Calculated properties

1. Hf$_{2}$Cu$_{2}$Zn$_{15}$ (space group R$\bar{3}$m): r2SCAN interband ε2 (0.5 eV) 92, interband ε2 (0.75 eV) 61, interband ε2 (1 eV) 38, interband ε2 (1.25 eV) 27, interband ε2 (1.5 eV) 22, interband ε2 (2 eV) 23